{"formula": "Pd2AgAu", "sg": "P4/mmm", "xc": "r²SCAN", "ε″ (interband, 0.5 eV)": 32, "ε″ (interband, 0.75 eV)": 29, "ε″ (interband, 1 eV)": 28, "ε″ (interband, 1.25 eV)": 23, "ε″ (interband, 1.5 eV)": 18, "ε″ (interband, 2 eV)": 14}
{"formula": "YScPt4In2", "sg": "P-6m2", "xc": "r²SCAN", "volume per atom [A^3/atom]": 19.4}
{"formula": "Cs2CuCl5", "sg": "I4mm", "xc": "r2SCAN+rVV10", "enthalpy of formation [eV per atom]": -1.52}
{"formula": "Nb5WMn4", "sg": "P4/mmm", "xc": "r²SCAN", "incompressibility [GPa]": 231}
{"formula": "K3ErBi2Te6", "sg": "C2/m", "xc": "r2SCAN+rVV10", "enthalpy of formation [eV per atom]": -1.03}
{"formula": "C15H12N2O2", "sg": "P21", "xc": "r2SCAN+rVV10", "average electron effective mass [m_e]": 14.00}
{"formula": "TlPmCdCl6", "sg": "P-31c", "xc": "r2SCAN+rVV10", "remark": "4f levels left out", "formation energy relative to the convex hull [meV/atom]": 76, "density [g/cc]": 4.02, "SOC-corrected formation energy [eV per atom]": -1.897}
{"formula": "MgHgTe2", "sg": "P-4m2", "xc": "r2SCAN+rVV10 shifted to the HSE06 gap", "calculated E_onset − E_g [eV]": 0.05, "lowest photon energy with direct absorption coefficient α_dir ≥ 10 μm⁻¹ [eV]": 2.33, "direct-transition absorption coefficient α(589 nm) [per μm]": 5.7, "limiting efficiency of a 0.5-micrometre-thick solar cell based on the direct absorption spectrum [%]": 30.9}